DFT results

AlB<sub>4</sub>N<sub>5</sub> (#44) was studied in mTASK (remark: doubtful), where its hole effective mass m<sub>h</sub>* harmonically averaged over directions equals 0.661 m_e.
SbSe<sub>2</sub> (#12) (biaxial ε<sub>∥</sub> = -2%, (001) plane) was studied in r2SCAN+D3(BJ), where its hole effective mass m<sub>h</sub>* harmonically averaged over directions equals 0.298 m_e, its E<sub>strain</sub> equals 6.059 meV per atom and its average in-plane normal stress (+ tensile, − compressive) equals -1.765 GPa.
Within TASK, Al5P2As2Sb (C2) is found to have a hole effective mass m<sub>h</sub>* harmonically averaged over directions of 0.404 m_e.
Within HLE17, C<sub>5</sub>N<sub>4</sub> (#161) (at a pressure of 1 GPa) (remark: doubtful) is found to have a hole effective mass m<sub>h</sub>* harmonically averaged over directions of 3.735 m_e.
Within r²SCAN, Y2O2Te (I4/mmm) (+2% biaxial strain in the (110) plane, other dimensions held) is found to have a hole effective mass m<sub>h</sub>* harmonically averaged over directions of 0.451 m_e, an E<sub>strain</sub> of 9.184 meV per atom and an average in-plane normal stress (+ tensile, − compressive) of 3.670 GPa.
Within vdW-DF-cx, ilmenite-type LiNbO<sub>3</sub> (#148) (ε_[1-100] = +0.75%, uniaxial) (remark: doubtful) is found to have a hole effective mass m<sub>h</sub>* harmonically averaged over directions of 1.772 m_e.
Mg<sub>2</sub>GeSiO<sub>6</sub> (#9) was studied in GGA-PBEsol, where its hole effective mass m<sub>h</sub>* harmonically averaged over directions equals 2.312 m_e, its Voigt–Reuss–Hill shear modulus equals 71.61 GPa, its VRH Young's modulus equals 178.0 GPa, its Poisson's ratio (Voigt–Reuss–Hill average) equals 0.243 and its polycrystalline longitudinal elastic wave velocity v<sub>l</sub> equals 7.386 km s⁻¹.
Within DFT-LDA, CO2 (Pa-3) (remark: doubtful) is found to have a hole effective mass m<sub>h</sub>* harmonically averaged over directions of 5.259 m_e.
Within GLLB-SC, Mg<sub>2</sub>PbH<sub>6</sub> (#162) is found to have a hole effective mass m<sub>h</sub>* harmonically averaged over directions of 0.490 m_e.
Within r²SCAN, Hf3Si2O10 (R-3m) is found to have a hole effective mass m<sub>h</sub>* harmonically averaged over directions of 1.272 m_e.
O3-NaCoO2 (R-3m) was studied in GLLB-SC, where its hole effective mass m<sub>h</sub>* harmonically averaged over directions equals 3.838 m_e.
ZnGaAlS<sub>4</sub> (#82) (biaxial ε<sub>∥</sub> = +1.2%, (001) plane) was studied in GGA-PBEsol, where its hole effective mass m<sub>h</sub>* harmonically averaged over directions equals 0.592 m_e, its E<sub>strain</sub> equals 1.014 meV per atom and its average in-plane normal stress (+ tensile, − compressive) equals 0.744 GPa.
C<sub>7</sub>H<sub>5</sub>Cl<sub>2</sub>NO<sub>2</sub> (#2) was studied in r2SCAN+D3(BJ) (remark: doubtful), where its hole effective mass m<sub>h</sub>* harmonically averaged over directions equals 4.131 m_e.
Within HISS, C<sub>4</sub>H<sub>5</sub>N<sub>3</sub>O<sub>5</sub> (#2) (remark: doubtful) is found to have a hole effective mass m<sub>h</sub>* harmonically averaged over directions of 3.199 m_e.
Within GGA-PBEsol, MgCdTe<sub>2</sub> (#38) is found to have a hole effective mass m<sub>h</sub>* harmonically averaged over directions of 0.348 m_e, a Voigt–Reuss–Hill shear modulus of 9.13 GPa, a VRH Young's modulus of 23.86 GPa, a Poisson's ratio (Voigt–Reuss–Hill average) of 0.307 and a polycrystalline longitudinal elastic wave velocity v<sub>l</sub> of 2.606 km s⁻¹.
Within rVV10, C<sub>27</sub>H<sub>20</sub>OSe<sub>2</sub> (#2) (remark: doubtful) is found to have a hole effective mass m<sub>h</sub>* harmonically averaged over directions of 4.533 m_e.
Within HSE06+D3, C<sub>19</sub>H<sub>14</sub>F<sub>6</sub>N<sub>2</sub> (#2) (remark: doubtful) is found to have a hole effective mass m<sub>h</sub>* harmonically averaged over directions of 6.266 m_e.
Within r²SCAN, Hf5SnN8 (F-43m) is found to have a hole effective mass m<sub>h</sub>* harmonically averaged over directions of 0.600 m_e, a Voigt–Reuss–Hill shear modulus of 108.6 GPa, a VRH Young's modulus of 279.9 GPa, a C<sub>11</sub> of 332.5 GPa and a C<sub>12</sub> of 165.1 GPa.
ZrS<sub>2</sub> (#186) was studied in r2SCAN+D3(BJ), where its hole effective mass m<sub>h</sub>* harmonically averaged over directions equals 0.883 m_e.
epsilon-Bi<sub>2</sub>O<sub>3</sub> (#56) (biaxial ε<sub>∥</sub> = -3.6%, (001) plane) was studied in r²SCAN, where its hole effective mass m<sub>h</sub>* harmonically averaged over directions equals 0.713 m_e, its E<sub>strain</sub> equals 16.54 meV per atom and its average in-plane normal stress (+ tensile, − compressive) equals -3.955 GPa.
Within LAK, orthorhombic ZrAl$_4$GeS$_{10}$ (Amm2, #38) is found to have a hole effective mass m<sub>h</sub>* harmonically averaged over directions of 0.593 m_e.
Cd<sub>3</sub>Bi<sub>2</sub>S<sub>2</sub>Cl<sub>8</sub> (#12) was studied in r2SCAN+D4, where its hole effective mass m<sub>h</sub>* harmonically averaged over directions equals 1.801 m_e.
Within WC, delafossite AgAlO<sub>2</sub> (#166) (remark: doubtful) is found to have a hole effective mass m<sub>h</sub>* harmonically averaged over directions of 1.226 m_e.
WO3 (P-421m) (+1.5% biaxial strain in the (110) plane, other dimensions held) was studied in LAK (remark: doubtful), where its hole effective mass m<sub>h</sub>* harmonically averaged over directions equals 1.718 m_e.